DFT results

## trigonal Te, substitutional I impurity (I<sub>Te</sub>), Δμ<sub>i</sub> = 0 for all elements, relative to the elemental phases
HSE06 results
remark: an unsure finite-size correction; not checked against measurements
formation energy ΔE<sub>f</sub> with the Fermi level at the center of the bandgap: 0.53 eV
defect charge state q (E<sub>F</sub> at midgap): 1 e
energy of formation for net charge +1 with the electron chemical potential at the VBM: 0.17 eV
energy of formation for net charge 0 with the electron chemical potential at the VBM: 0.80 eV

## initially bare wurtzite ZnO(10-10) after substitution of 8.9 O/nm² by S, in-plane supercell area: 1.34 nm2
r²SCAN+rVV10 results
remark: a rebuilt layer, which a real surface needn't reach
number of back bonds broken in the simulation cell: 1

## baddeleyite-type HfO<sub>2</sub>, Rh dopant on a Hf site (Rh<sub>Hf</sub>), total magnetic moment 1 μB for q = -2 and 0 μB for q = -3, metastable configuration at q = -3
HISS results
remark: a lower electronic state was found; one vibration describes it poorly; the host also self-traps holes; such values missed their lab check
free-to-bound emission linewidth at 0 K (hole capture in charge state -3): 0.50 eV

## reaction Rh(EtCp)(chd)* → Rh(chd)* + (EtCp)* on Rh(111), chd: 1,3-cyclohexadiene
harmonic transition-state theory on r²SCAN+rVV10//rev-vdW-DF2 results
remark: the same calculation in rev-vdW-DF2 missed its lab check on barriers; the path may rise further; only an estimate, as no saddle converged; the slab's lower magnetic state isn't used
log10 k<sub>fwd</sub> (s⁻¹) at 200 °C: 9.2
log10 k<sub>fwd</sub> (s⁻¹) at 300 °C: 9.8
log10 k<sub>fwd</sub> (s⁻¹) at 400 °C: 10.2
common logarithm of the rate constant of the back reaction in s⁻¹ per site, at 300 °C and unit coverages: -9.6
log10 of the reactive sticking probability at 300 °C: 0.0

## amorphous Al<sub>2</sub>O<sub>3</sub> with 7.2 OH/nm², reaction PhSH → SPh* + H* (by S-H scission; PhSH = benzenethiol), 1.11 nm² supercell, gas pressure 10 Pa
transition-state theory on optB88-vdW//r²SCAN+rVV10 results
remark: r2SCAN+rVV10 missed its lab check on sticking probabilities; one patch of a glass that a learned potential made; the slab has a lower form; with estimated vibrations
log10(k/s⁻¹) from the adsorbed state at 250 °C: 4.0

## transition state in the aqueous cleavage of the Sn-O bond of Sn(OH)3-OZn(OH)(H2O)2 (a cluster model of an oxide of In, Ga, Zn or Sn, such as IGZO or ITO) by acid hydrolysis with H3O⁺, 3 further explicit waters, etchant at 1 mol/L, hydrolysis; at this point: Sn-O breaks
ωB97M-V/SMD//B3LYP-D4 results
Sn–O(leaving group) Wiberg bond index: 0.07
intrinsic atomic orbital (IAO) charge on the Sn center: 2.01 e
IAO atomic charge on the departing O atom: -1.05 e

## an isolated pair of neutral Cl and Tl atoms, lowest electronic state found, head-on collision, by centre-of-mass energy
scalar-relativistic PBE0 results
remark: not checked against measurements; lacks spin-orbit coupling, which matters here
minimum interatomic separation R<sub>min</sub> in a collision at 1 eV: 1.829 Å
minimum interatomic separation R<sub>min</sub> in a collision at 3 eV: 1.759 Å
minimum interatomic separation R<sub>min</sub> in a collision at 10 eV: 1.605 Å
minimum interatomic separation R<sub>min</sub> in a collision at 30 eV: 1.389 Å
minimum interatomic separation R<sub>min</sub> in a collision at 100 eV: 1.105 Å

## threefold-coordinated (sp²) amorphous BN, reaction B-N + NH3 → B-NH2 + H-N of one molecule with one B-N bond, reaction at the bond whose TS lies lowest of those examined
r²SCAN on r²SCAN+rVV10 geometries results
remark: barely checked against measurements; the glass is a bond-switching model; probably about 0.2 eV too low, to judge by coupled cluster on molecules
activation energy E<sub>a</sub> from the lowest-energy pre-reaction state at the bond: 0.24 eV

## HN(CH3)2 adsorbed on Si-terminated NbSi2(10-12)
rev-vdW-DF2 results
remark: this method missed its lab check on binding energies
harmonic free energy of adsorption at 10 Pa and 200 °C: 0.12 eV
harmonic free energy of adsorption at 10 Pa and 300 °C: 0.37 eV
harmonic free energy of adsorption at 10 Pa and 400 °C: 0.62 eV

## vacuum-separated ZrO<sub>2</sub> (100) slab containing 6 cation planes and constructed from the non-centrosymmetric orthorhombic structure (space group Pca2_1), polar axis along c, 1 O per surface replaced by 2 Cl each, per 26 Å² cell
r²SCAN+rVV10 results
remark: not checked against measurements
interlayer separation Δz between cation planes 1 and 2 (plane 1 at the surface, two-face average): 2.497 Å
interlayer separation Δz between cation planes 2 and 3 (plane 1 at the surface, two-face average): 2.619 Å
interlayer separation Δz between cation planes 3 and 4 (plane 1 at the surface, two-face average): 2.629 Å

## CH<sub>3</sub>-Si(111) (every atop Si site bearing one CH<sub>3</sub>), etch step (*Si)3Si(CH3) + HF(g) + H2O(g) → (*Si)2SiF(CH3) + *SiH + H2O(g) (HF breaking the Si-Si back bond, with H2O as the proton's relay), lateral cell size: 1.15 nm²
HSE06-D3(BJ)//r²SCAN+rVV10 results
remark: its k-points omit Γ, so the gap may be too wide
calculated E<sub>g</sub> of the thin slab before reaction, surface states included: 1.81 eV
slab valence band maximum (VBM) including surface states, relative to vacuum, before reaction: -4.38 eV
pre-reaction lowest unoccupied energy level of the slab with respect to vacuum: -2.57 eV
calculated thin-slab energy gap at the reaction saddle point, taking surface states into account: 1.80 eV
calculated thin-slab band gap including surface states after the reaction step and removal of any gaseous product: 1.88 eV
position of the slab's highest occupied electronic level after the step and loss of any gaseous product (vacuum level set to zero): -4.51 eV

## O vacancy near the interface of La-doped HfO2/SiO2 on Si(001), 0.2 Å into the amorphous HfO2 from interface 2, the first interface of SiO2 with HfO2
r2SCAN results
remark: one site in one model; shallow levels aren't counted; includes a wider rearrangement of the stack; a lower structure may be missing
single stable charge state over the full range of E<sub>F</sub> in the Si gap: 2 e

## *CH<sub>2</sub>CH + *O → *CH<sub>2</sub>C + *OH on Mo(110)
rev-vdW-DF2 results
C-H bond length in the transition state (breaking bond): 1.56 Å
hydrogen-oxygen distance in the activated complex (bond being formed): 1.24 Å
ν‡ (magnitude of the imaginary frequency, fixed slab): 1548 1/cm
total net Bader charge of the adsorbed species in the TS geometry: -1.85 e
E<sub>ZPE</sub>(TS) − E<sub>ZPE</sub>(IS): -0.12 eV

## gaseous SnH(NMe2)2, name: bis(dimethylamido)hydridotin
ωB97X-D3(BJ) results
Hirshfeld charge on Sn: 0.36 e
Hirshfeld charge of the lone H atom attached to the central Sn atom: -0.10 e
Hirshfeld charge of the most electron-rich dimethylamido ligand: -0.15 e
max q<sub>Hirshfeld</sub>(NMe2 ligand): -0.12 e
Hirshfeld N<sub>α</sub> − N<sub>β</sub> for the Sn atom: 0.52
spin population (Hirshfeld) of the terminal hydrogen attached to the central tin: 0.10

## reaction Ru(C6H6)(chd)* → Ru(cyclo[CH2CHCHCHCHCH])(C6H6)* + H* on Ru(10-15), chd: 1,3-cyclohexadiene
harmonic transition-state theory on optB88-vdW//rev-vdW-DF2 results
remark: the same calculation in rev-vdW-DF2 missed its lab check on barriers; DFT didn't follow the whole path
log10 k<sub>fwd</sub> (s⁻¹) at 200 °C: 8.4
log10 k<sub>fwd</sub> (s⁻¹) at 300 °C: 9.1
log10 k<sub>fwd</sub> (s⁻¹) at 400 °C: 9.6
common logarithm of the rate constant of the back reaction in s⁻¹ per site, at 300 °C and unit coverages: -10.0
log10 of the reactive sticking probability at 300 °C: 0.0

## the Al vacancy on Al/Li-terminated L12 Al3Li(110), top atoms shifted to the lowest form found in the cut's own cell
RPBE results
remark: not checked against measurements; this form of the face wouldn't be stable in equilibrium
effective formation energy E<sub>f</sub>,eff at T = 300 °C, referenced to the stoichiometric bulk: 0.13 eV

## unimolecular gas-phase decomposition of Mo(C₂H₄)(CO)₂ to Mo(CO)₂ + C₂H₄
PBE0-D3(BJ)//ωB97X-D3(BJ) results
remark: not checked against measurements; a ground state's spin is unsure
energy required to break the bond at T = 0 K: 1.99 eV

## amorphous In-Ga-Zn oxide (In:Ga:Zn = 4:2:3), In atom (bonded to 5 O; 2.68 Å from the defect) at an O vacancy holding two H (charge +2; as one H on metal and a hydroxyl; the missing O was bonded to 4 In; nearest metals In at 2.1 Å, In at 2.3 Å, In at 2.6 Å, In at 2.6 Å and In at 3.3 Å)
r2SCAN results
remark: such values missed their lab check, which had only other elements; a learned potential made the glass; the sign means little, as η is near 1
C_Q(¹¹⁵In): -320 MHz
electric field gradient asymmetry parameter: 0.94

## dehydrated amorphous SiO<sub>2</sub> with strained, exposed Si sites and 1.4 free OH/nm², C atom (bonded to H and 2 C; one of 5 alike) of intact adsorbed PhSH, at a coverage of 0.69/nm²
r²SCAN ΔSCF on r²SCAN+rVV10 geometries results
remark: not checked against measurements; one small patch, and a learned potential made the glass; the surface is metastable, as it has a lower form
core-level C 1s binding-energy shift (relative to C bonded to H and 2 C in gaseous PhSH, 1.39 and 1.39 Å from its heavy neighbours): 0.42 eV
initial-state part of the C 1s shift (relative to C bonded to H and 2 C in gaseous PhSH, 1.39 and 1.39 Å from its heavy neighbours): 1.12 eV
final-state (screening) part of the C 1s shift (relative to C bonded to H and 2 C in gaseous PhSH, 1.39 and 1.39 Å from its heavy neighbours): -0.70 eV

## isolated system of one neutral helium atom and one neutral neon atom, lowest electronic state found, classical scattering, repulsive part of the potential, vs. center-of-mass energy
scalar-relativistic r²SCAN results
remark: this method missed its lab check on noble gases' repulsion below 80 eV
momentum transfer cross-section σ<sub>mt</sub> at a collision energy of 100 eV: 0.804 Å²
momentum transfer cross-section σ<sub>mt</sub> at a collision energy of 300 eV: 0.312 Å²
momentum transfer cross-section σ<sub>mt</sub> at a collision energy of 1000 eV: 0.101 Å²
momentum transfer cross-section σ<sub>mt</sub> at a collision energy of 3000 eV: 0.0279 Å²

## cubic SiC (3C, F-43m) doped with 4.5×10²⁰ cm⁻³ Bi (0.926% of the C sites), neutral dopants in a periodic supercell, undoped r2SCAN lattice parameters, without SOC
TASK on r²SCAN geometries results
remark: not checked against measurements
Fermi energy measured from the bottom of the conduction band for rigid filling of the undoped host bands with as many electrons: 0.324 eV
DOS(E<sub>F</sub>) of the pristine host under equivalent rigid-band electron doping: 2.2e+21 per eV per cm³

## molybdenum silicide MoSi<sub>2</sub> (space group I4/mmm, no. 139), Cu diffusion by exchange with a vacancy, Mo-site species + V_Mo pair, chemical-potential range cut off by elemental precipitation or spontaneous vacancies, stability against other compounds not imposed
PBEsol on r²SCAN geometries results
remark: the same calculation in r2SCAN missed its lab check; may not be converged with the cell's size; an upper bound; diffusion in real samples may be far faster
diffusion activation energy at the equilibrium vacancy concentration under Mo-rich conditions: 9.83 eV
diffusion activation energy at the equilibrium vacancy concentration under Si-rich conditions: 8.02 eV

## vacuum-separated Hf<sub>0.5</sub>Zr<sub>0.5</sub>O<sub>2</sub> (010) slab containing 6 cation planes and constructed from the non-centrosymmetric orthorhombic structure (space group Pca2_1), unpassivated surfaces, +3% equibiaxial strain, polar direction c, Hf and Zr ordered in alternate layers
r²SCAN+rVV10 results
remark: this method missed its lab check
expansion (+) or contraction (−) of the 1–2 cation layer spacing relative to bulk (numbering starts at the outermost layer, both faces averaged): -5.1 %
expansion (+) or contraction (−) of the 2–3 cation layer spacing relative to bulk (numbering starts at the outermost layer, both faces averaged): 0.6 %
expansion (+) or contraction (−) of the 3–4 cation layer spacing relative to bulk (numbering starts at the outermost layer, both faces averaged): -1.9 %

## interstitial fluorine in amorphous InGaZnO<sub>4</sub> quenched at 3 K/ps, site where it relaxes to a fluoride ion in charge state -1, F coordinated to two Zn atoms at 1.97 and 2.06 Å, E<sub>F</sub> at the CBM, relative to ½F<sub>2</sub>
DD-PBE0 results
remark: a learned potential made the glass; not checked against measurements; one site in one model
charged-state formation energy (q = -1): -3.54 eV

## polar orthorhombic HfO<sub>2</sub> with Si substituting for 6.25% of the cations, zero stress, single Hf<sub>30</sub>Si<sub>2</sub>O<sub>64</sub> SQS, homogeneous polarization switching via Pbcm, O ions crossing the cation planes
LDA results
remark: the same calculation in r2SCAN+rVV10 missed its lab check; real films switch at far lower fields
intrinsic E<sub>c</sub> from the steepest slope of the path (forward): 22.9 MV/cm
intrinsic switching field from the maximum slope of the energy path, backward: 23.0 MV/cm

## Se_Hf in free-standing monolayer 1T-HfSe<sub>2</sub>
dielectric-dependent range-separated hybrid r²SCAN results
remark: such values missed their lab check
(-2/0) defect level above the top of the valence band: 1.72 eV
(-2/0) defect level below the bottom of the conduction band: 0.33 eV
ε(0/-2) − E<sub>vac</sub>: -4.77 eV

## the reactant complex of the gas-phase oxidative addition Ni(PF3)3 + SiH2Cl2 → NiH(SiHCl2)(PF3)3, singlet
ωB97X-V results
distance between the Si and H atoms whose bond is broken in the reaction: 1.47 Å
Mayer bond order of the reaction's scissile Si–H bond: 0.94
Ni-Si bond distance (bond that forms during the reaction): 3.34 Å
Mayer bond order of the Ni–Si bond formed in the reaction: 0.07
Ni-H bond distance (bond that forms during the reaction): 3.49 Å
Mayer bond order of the Ni–H bond formed in the reaction: 0.00

## isolated system of one neutral calcium atom and one neutral antimony atom, lowest-energy state found, with respect to the isolated atoms
scalar-relativistic PBE0 results
remark: not checked against measurements
two-body interaction energy at 1.2 Å separation: 80.44 eV
two-body interaction energy at 1.3 Å separation: 55.20 eV
two-body interaction energy at 1.4 Å separation: 37.54 eV
two-body interaction energy at 1.5 Å separation: 25.65 eV
two-body interaction energy at 1.6 Å separation: 17.63 eV
two-body interaction energy at 1.8 Å separation: 8.268 eV

## a 5-layer stack of MoS2 in AbA BcB CaC AbA BcB stacking, sites lettered from the bottom, anions in capitals
LDA results
remark: not checked against measurements
calculated band gap E<sub>g</sub>: 0.7 eV

## isolated system of one neutral copper atom and one neutral rhodium atom, lowest-energy state found, with respect to the isolated atoms
scalar-relativistic ωB97M-V results
remark: not checked against measurements
two-body interaction energy at 2.2 Å separation: -1.866 eV

## gas-phase dissociative ionization e⁻ + P(OMe)3 → P(OMe)2⁺ + OCH3 + 2 e⁻
CCSD(T)//ωB97X-D3(BJ) results
remark: not checked against measurements
thermodynamic threshold energy at 0 K: 10.45 eV

## adsorbate-free TiN(100) paired with non-crystalline SiO<sub>2</sub> bearing 4.1 OH per square nanometre, initial uptake of MoO2Br2 after the inhibitor aniline (100 Pa; a layer with a one-molecule gap in each cell wherever it stays), precursor gas at 10 Pa
transition-state theory on optB88-vdW//r²SCAN+rVV10 (no better than guessing on published processes) results
remark: r2SCAN+rVV10 missed its lab check on sticking probabilities; first steps on ideal surfaces, not a film's selectivity; one patch of a glass that a learned potential made; the limits are for a further step that takes 1 s or no time; the slab has a lower form; this approach missed its lab check on selectivity; uptake on TiN(100) may be too high
lower limit of log10 of the uptake rate on TiN(100) over that on SiO<sub>2</sub> at 250 °C: 2.3
lower limit of log10 of the uptake rate on TiN(100) over that on SiO<sub>2</sub> at 400 °C: 2.9
lower limit of log10 of the uptake rate on TiN(100) over that on SiO<sub>2</sub> at 550 °C: 3.2
upper bound on log10(r_TiN(100)/r_SiO<sub>2</sub>) at 250 °C: 5.2
upper bound on log10(r_TiN(100)/r_SiO<sub>2</sub>) at 400 °C: 5.1
upper bound on log10(r_TiN(100)/r_SiO<sub>2</sub>) at 550 °C: 5.1